First-principles data

We ran ωB97X-D3(BJ) on gaseous Pt(MeCp)⁺ (singlet, cation of: (methylcyclopentadienyl)platinum) and found that its distance from the Pt centre to the nearest ligand C atom is 2.053 angstrom and its max. central atom-ligand distance d(Pt-C) is 2.772 angstrom.
When a Zn atom (bonded to 5 O; 3.89 Å from the defect) at interstitial H (charge -1; as H on metal; nearest metals Zn at 1.7 Å, Ga at 1.7 Å, Zn at 2.3 Å, Zn at 2.7 Å and Ga at 3.1 Å) in amorphous In-Ga-Zn-O (In:Ga:Zn = 4:1:1) is calculated with HSE06 on r2SCAN geometries (remark: such values missed their lab check; a learned potential made the glass; usually not the lowest form at this charge), the ⁶⁷Zn quadrupolar coupling constant C_Q is -22.7 MHz.
We ran DFT-r2SCAN on Mg on Zn's site next to interstitial O in InGaZnO4 (space group P2/m) (Ga and Zn ordered in rows, charge +2, C1 symmetry) and found that its minimum O-O bond distance at the defect site is 1.447 angstrom, its mean Mg–O distance (defect Mg to 3 O neighbours) is 1.938 angstrom and its net integrated spin magnetization is 0 μ_B.
When ReF₆/α-cristobalite SiO₂(101), single-silanol density 4.9 nm⁻² (coverage 0.61 per nm², intact) is calculated with rev-vdW-DF2//r2SCAN+rVV10 (remark: the same calculation in r2SCAN+rVV10 missed its lab check), the adsorption energy (negative if bound) is -0.27 eV.
When Si₂W (space group I4/mmm, #139) (C11b structure, in shear on (011) along [100], other stresses relaxed) is calculated with DFT-r2SCAN, the strain energy at 1.4% shear strain is 1.8 meV per atom, the strain energy at 3.5% shear strain is 11.2 meV per atom, the strain energy at 7% shear strain is 44.0 meV per atom, the strain energy at 10.5% shear strain is 96.8 meV per atom and the strain energy at 14% shear strain is 166.7 meV per atom.
When a shorted metal-ferroelectric-metal structure of Pca2_1 HfO₂(001) with Cu(111) as top and bottom electrodes (8 cation planes thick, fcc Cu strained to fit the film, abrupt single-domain model, polarization counted from cubic fluorite) is calculated with PBEsol on r2SCAN+rVV10 geometries (remark: not checked against measurements; the electrode is strained by up to 5.3%), the out-of-plane electric field in the film (negative when opposite to the polarization) is 1.3 MV/cm.
When the defect pair of ruthenium and off-center fluorine, each replacing one aluminum atom, in Al (space group Fm-3m, #225) (108-site supercell) is calculated with DFT-r2SCAN, the d(Ru–F) in the lowest-energy structure found is 3.37 angstrom.
We ran HSE06 (partly with r2SCAN force constants) + T-matrix and Boltzmann transport on O-site N in OZn (charge -1, no free-carrier scattering, averaged over directions) (remark: the same calculation in r2SCAN missed its lab check on dopants that give free carriers; the defect's scattering is probably a little low) and found that its defect concentration for a 10% reduction in lattice thermal conductivity at 300 K is 1.9e+20 cm^-3.
We ran transition-state theory on HSE06-D3(BJ)//r2SCAN+rVV10 on the reaction GeH4(g) → GeH3* + H* (dissociative adsorption; GeH3 goes to the C atom and H to the Si atom) at the two atoms of one dimer (bare Si and bare C) on bare Si(001)-2×1 surface (2.36 nm² cell) (remark: r2SCAN+rVV10 missed its lab check on barriers) and found that its log₁₀ of the rate of crossing the barrier from the gas, per free site, in s⁻¹, at p = 1 Torr and T = 400 °C is 4.2, its log₁₀ of the rate of crossing the barrier from the gas, per free site, in s⁻¹, at p = 1 Torr and T = 600 °C is 3.9, its log₁₀ of the rate of crossing the barrier from the gas, per free site, in s⁻¹, at p = 1 Torr and T = 800 °C is 3.7, its log₁₀ of the rate of crossing the barrier from the gas, per free site, in s⁻¹, at p = 1 Torr and T = 1000 °C is 3.6, its log10 k (s⁻¹) for barrier crossing from the adsorbed state, 400 °C is 9.5 and its log10 k (s⁻¹) for barrier crossing from the adsorbed state, 600 °C is 9.9.
We ran RPBE//r2SCAN+rVV10 on the ligand transfer F* + CCl4 → Cl* + CFCl3, which hands Cl to a top Ga atom (originally bonded to 3 F and 2 O) on fluorinated β-Ga2O3(010), with 11.6 F per nm² (1.37 nm² cell) (remark: not checked against measurements; the ligand ends on another atom; the surface is metastable, as it has a lower form) and found that its net reaction energy including product desorption, relative to the separated reactants is -0.42 eV.
When the reaction Mg-O + H2O → Mg-OH + H-O of one molecule with one Mg-O bond in amorphous MgSiO3 (at one 2.35 Å bond picked as typical, with the attacked Mg bonded to 6 O, and the leaving O to 1 Si and 3 Mg at angles of 79°, 113° and 126° to the bond, before the molecule comes) is calculated with r2SCAN+rVV10 (remark: a learned potential made the glass), the Bader effective charge of the Mg being attacked is 1.70 e and the QTAIM charge of the leaving O atom is -1.65 e.
When a Si dangling bond backed by two Si and one O near the SiO₂/Si₀.₇₅Ge₀.₂₅(001) interface, with the Si₀.₇₅Ge₀.₂₅ strained to Si (0.7 Å into the Si0.75Ge0.25 from interface 2, total charge +1, reaction: Si-H → bare Si + H in a nearby bond) is calculated with r2SCAN + harmonic transition-state theory (remark: one path at one site in one model; only H's modes are counted; no tunnelling; the same calculation in HSE06 missed its lab check), the ratio of reverse rate constants for H and D, kr(H)/kr(D), at 125 °C is 1.7 and the ratio of reverse rate constants for H and D, kr(H)/kr(D), at 400 °C is 1.5.